First-principles data

1. ZnNi8Si2 (Immm), (123)-oriented surface: RPBE (remark: on (123), next to Ni and Si) activation barrier Ea for N2(ads) dissociation calculated with the RPBE functional 2.76 eV, RPBE activation energy for N2 dissociation from the gas phase 2.23 eV, RPBE dissociative adsorption energy of N2 (adjacent fragments) 0.69 eV, transition-state energy ETS for dissociative adsorption of N2 with the RPBE functional 2.228 eV